compound; case; functional; remark; ΔE_seg, most stable site, referenced to the like site in bulk RuAl (negative for binding) [eV]
S substituting for Ru at the Σ3 (112)[1-10] symmetric tilt grain boundary in CsCl-type RuAl; solute coverage 1.15 atoms/nm²; RPBE; not checked against measurements; -0.91